DFT results

According to r²SCAN, ScGaAl2O6 (Pna21) has a bulk modulus of 199 GPa.

According to r2SCAN+rVV10, RhZrSbSe5 (C2/m) has a density of 6.11 g/cm³, an energy above competing phases of 89 meV/atom, a cohesive energy of 4.31 eV/atom and a states at Fermi level of 0.27 per eV per atom.

According to r²SCAN, Mg2SrO3 (Pmm2) has a density of 4.02 g/cm³, an energy above competing phases of 143 meV/atom and a cohesive energy of 5.12 eV/atom.

At the r2SCAN+rVV10 level, ZnLaSiSb (P-3m1) shows a net magnetic moment of 0.00 μB per atom.

At the r2SCAN+rVV10 level, V2Au3P3 (Pmmn) shows a formation energy of -0.42 eV per atom.

At the r2SCAN+rVV10 level, ZrCO4 (I-42m) shows a volume of 9.2 Å³ per atom.

According to r²SCAN, CoAlB3O7(OH) (Fmm2) has a density of 4.15 g/cm³, an energy above competing phases of 27 meV/atom and a cohesive energy of 6.01 eV/atom.

According to r2SCAN+rVV10, Ge3Sb4 (P-3m1) has a formation energy of 0.03 eV per atom.

At the r2SCAN+rVV10 level, thallium bismuth selenide (TlBiSe2) (R-3m) shows a density of 8.05 g/cm³, an energy above competing phases of -48 meV/atom and a cohesive energy of 3.08 eV/atom.

At the r2SCAN+U level, Co4Fe8V3O30P3 (C2) shows a shear modulus of 60 GPa and a Young's modulus of 158 GPa.

At the r²SCAN level, GaRu4Fe3 (Im-3m) shows a density of 10.19 g/cm³, an energy above competing phases of 34 meV/atom, a cohesive energy of 5.33 eV/atom and a states at Fermi level of 0.63 per eV per atom.

According to r²SCAN, MoAc2O5 (Pnma) has a density of 7.59 g/cm³, an energy above competing phases of 96 meV/atom and a cohesive energy of 6.41 eV/atom.

According to r²SCAN, Sc4Si (I4/m) has a formation energy of -0.25 eV per atom.

According to r2SCAN+rVV10, Mg5SiP2 (P63/mmc) has a formation energy of -0.35 eV per atom.

At the HSE06 level, Tc2SrK2O5F2 (P2_1/m) shows a theoretical band gap of 2.86 eV.

According to r²SCAN, Co2WNb (R3m) has a formation energy of -0.01 eV per atom.

According to r²SCAN, PtRh2La3 (P2_1/m) has a net magnetic moment of 0.00 μB per atom.

According to PBEsol+DMFT at 600 K with a fixed double counting, paramagnetic, iron diboride (FeB2) (R-3m) (double counting: fixed, bands: pbesol, kelvin: 600) has a paramagnet's gap by DMFT of 0.0 eV, a mass enhancement by DMFT of 2.19, an electronic heat capacity coefficient γ by DMFT, per formula unit of 17.9 mJ/(mol K²), a paramagnet's largest lasting local moment along one axis by DMFT of 0.85 μB and a largest instantaneous local moment along one axis by DMFT of 1.90 μB.

According to r2SCAN+rVV10, NbLa3S5 (C2/m) has a density of 5.19 g/cm³, an energy above competing phases of 57 meV/atom, a cohesive energy of 6.07 eV/atom and a states at Fermi level of 0.16 per eV per atom.

At the HSE06 level, Mg2AsBr (I-42d) shows a volume of 28.7 Å³ per atom.

According to HSE06, MnCa2GeO6 (P2_1/c) has a theoretical least direct gap of 2.74 eV.

According to r2SCAN+rVV10, Sc2Te2Se (C2/m) has a density of 5.15 g/cm³, an energy above competing phases of 55 meV/atom and a cohesive energy of 4.79 eV/atom.

According to r2SCAN+rVV10, WMg2Se5 (P-1) has a net magnetic moment of 0.00 μB per atom.

At the r2SCAN+rVV10 level, MoNbGaO7 (P2_1) (spin polarization neglected) shows a density of 5.54 g/cm³ and a cohesive energy of 5.93 eV/atom.